Simulation summary

DFT (PBEsol) run on C(0.25 ML)/Ru(0001) (remark: the added element's arrangement is assumed) finished: work function φ = 5.5 eV
DD-r2SCAN + one-dimensional multiphonon theory with HSE06 coupling run on zinc-blende SiGe [No. 216], rhodium substituting for silicon (RhSi), alloy with ordered site occupancy, spin-only moment 0 μ_B at charge state +1, 1 μ_B at charge state 0 (remark: the same atoms are lower as another defect; from an extrapolated curve; other routes probably dominate; such values missed their lab check badly, and real capture can be far faster) finished: electron capture cross section by direct multiphonon emission at 300 K for the defect in charge state +1 = 2.9e-22 cm², hole capture cross section by direct multiphonon emission at 300 K for the defect in charge state 0 = 5e-18 cm²
r2SCAN+rVV10//rev-vdW-DF2 run on adsorbed layer of Si atoms on W(110), cell cross-section 1.14 nm^2 finished: adsorbate formation energy averaged over the layer, 0.9 nm⁻², with chemical potentials set by SiH4(g) and H2(g) = -1.42 eV, adsorbate formation energy averaged over the layer, 2.6 nm⁻², with chemical potentials set by SiH4(g) and H2(g) = -1.47 eV, adsorbate formation energy averaged over the layer, 5.3 nm⁻², with chemical potentials set by SiH4(g) and H2(g) = -1.39 eV, adsorbate formation energy averaged over the layer, 10.5 nm⁻², with chemical potentials set by SiH4(g) and H2(g) = -1.16 eV, adsorbate formation energy averaged over the layer, 14.1 nm⁻², with chemical potentials set by SiH4(g) and H2(g) = -1.01 eV, adsorbate formation energy averaged over the layer, 16.7 nm⁻², with chemical potentials set by SiH4(g) and H2(g) = -0.87 eV
PBEsol ΔSCF on r2SCAN+rVV10 geometries run on clean amorphous InGaZnO4 surface, F atom (bonded to 2 Zn of the surface) of reacted ClF3 (split into ClF2 (on In and O) and F (on Zn)), surface coverage 0.86 nm⁻² (remark: its lab check passed, but had no case like this; one small patch, and a learned potential made the glass; other products may be lower) finished: F 1s binding energy (referenced to the vacuum level of the adsorbate-free surface, calibrated to one measured line) = 689.78 eV
HSE06 at r2SCAN's lattice run on 4H-carborundum [No. 186], aluminum substituting for silicon adjacent to boron substituting for silicon (AlSi–BSi), 4H polytype, charge -1, Cs symmetry, local vibrational mode: the 3rd highest of 3, mostly of atoms other than the defect's B, in a phonon gap (remark: its lab check passed, but had no case like this) finished: ω_harm = 705 cm-1
HSE06 ΔSCF on r2SCAN geometries run on amorphous multicomponent oxide with In, Ga and Zn cations in a mole ratio of 1:3:2, O atom (of a hydroxyl; neighbours Zn at 2.07 Å (which has 4 O), In at 2.12 Å (5 O); H at 0.974 Å; 0.97 Å from the defect) at interstitial H (charge +1; as a hydroxyl; nearest metals Zn at 2.4 Å, Zn at 2.5 Å, In at 2.6 Å, Ga at 2.6 Å and In at 2.7 Å) (remark: a learned potential made the glass; without the cell's charged background, about 0.2 eV higher per unit of positive charge) finished: O 1s BE shift vs. mean O BE of the defect-free film = 0.86 eV
hybrid DFT (HSE06) run on β-gallia, manganese substituting for gallium (MnGa), charge +1, spin 3/2, on the Ga site with 6 O at a mean 2.00 Å, about Cs symmetry, nucleus: Ga with 4 O at 1.82 to 1.89 Å, 3.31 Å from the atom with the most spin (remark: the isotropic part lacks core polarization) finished: smallest-magnitude principal value of the ⁶⁹Ga hyperfine tensor = 6.08 MHz, intermediate-magnitude principal value of the ⁶⁹Ga hyperfine tensor = 6.19 MHz, ⁶⁹Ga A-tensor eigenvalue of largest magnitude = 8.74 MHz
scalar-relativistic MP2 run on isolated neutral Sn–Sn diatomic system, lowest electronic state found, relative to the separated-atom limit (remark: not checked against measurements) finished: energy relative to the separated atoms at R = 0.9 Å = 455.4 eV, energy relative to the separated atoms at R = 1 Å = 288.3 eV, energy relative to the separated atoms at R = 1.1 Å = 182.0 eV, energy relative to the separated atoms at R = 1.2 Å = 115.3 eV, energy relative to the separated atoms at R = 1.3 Å = 73.52 eV, energy relative to the separated atoms at R = 1.4 Å = 47.12 eV
DFT (r2SCAN) run on alpha-quartz silicon dioxide [No. 154], nitrogen substituting for oxygen adjacent to a fluorine interstitial (N_O–F_i), minimum-energy configuration at every charge state (remark: not checked against measurements) finished: lowest eigenvalue of the elastic dipole tensor in charge state 0 (positive for lattice expansion) = 0.4 eV, P_2 (q = 0), elastic dipole tensor eigenvalue with P_1 ≤ P_2 ≤ P_3 (positive for expansion) = 3.2 eV, highest principal component of the elastic dipole tensor, P_max (charge state 0, positive for expansion of the host) = 5.2 eV
r2SCAN + T-matrix and Boltzmann transport run on zinc-blende boron nitride, zirconium substituting for boron (ZrB), +1 charge state, 1 × 10²⁰ defects per cm³, excluding phonon scattering by free carriers (remark: this method missed its lab check on dopants that give free carriers) finished: average mass-only phonon-defect scattering rate at 3 THz = 1.3 ns⁻¹, average mass-only phonon-defect scattering rate at 4 THz = 5.6 ns⁻¹, average mass-only phonon-defect scattering rate at 6 THz = 110 ns⁻¹, average mass-only phonon-defect scattering rate at 8 THz = 580 ns⁻¹, average mass-only phonon-defect scattering rate at 12 THz = 81 ns⁻¹, average mass-only phonon-defect scattering rate at 16 THz = 60 ns⁻¹
r2SCAN with semicore states run on amorphous multicomponent oxide with In, Ga and Zn cations in a mole ratio of 1:4:1, O atom (bonded to 3 Ga at 1.80 to 2.05 Å), defect-free quenched configuration #2 (remark: such values missed their lab check; a learned potential made the glass) finished: ¹⁷O quadrupolar coupling constant C_Q = 5.01 MHz
HSE06 on r2SCAN geometries run on amorphous In-Ga-Zn oxide (In:Ga:Zn = 5:1:6), O atom (bonded to 3 In and 1 Zn; 3.31 Å from the defect) at interstitial H (charge +1; as a hydroxyl; nearest metals Zn at 2.3 Å, In at 2.4 Å, In at 2.5 Å, Zn at 2.6 Å and In at 3.0 Å) (remark: such values missed their lab check; a learned potential made the glass) finished: ¹⁷O quadrupolar coupling constant C_Q = -3.77 MHz
RPBE run on Mg at the Σ5 (310)[001] symmetric tilt grain boundary in bcc Mo, solute coverage 1.27 atoms/nm² (remark: the same calculation in r2SCAN missed its lab check) finished: most negative segregation energy among the sites, from the most stable site in bulk Mo (negative = attractive) = -0.22 eV
DFT (PBEsol) run on H/Si(100)-(2×1) at 1 ML coverage (one H on each dimerized Si), band of the C-H stretch of CH2 bonded to C and N (the higher in wavenumber of 2 such; 2 modes per cell) at the reacting site after the step Si-H* + Hf(NEtMe)4 → Si-Hf(NEtMe)3* + HNEtMe, supercell cross-section 1.2 nm² (remark: not checked against measurements; the product may have lower forms; rough, from few k-points) finished: integrated IR absorption intensity per cell, summed over both in-plane polarisations = 20 km/mol
r2SCAN with semicore states run on amorphous multicomponent oxide with In, Ga and Zn cations in a mole ratio of 1:1:2, O atom (bonded to 1 Ga and 3 Zn at 1.89 to 2.07 Å), defect-free quenched configuration #1 (remark: such values missed their lab check; a learned potential made the glass) finished: ¹⁷O quadrupolar coupling constant C_Q = -3.09 MHz
RPBE run on Br2 on clean TiN(100), coverage 0.86 per nm², reacted: split into 2 × Br (on Ti), 1 Br-Br bond opened (remark: the same calculation in r2SCAN+rVV10 missed its lab check) finished: energy change on reactive adsorption of the gas-phase molecule (negative if exothermic) = -3.78 eV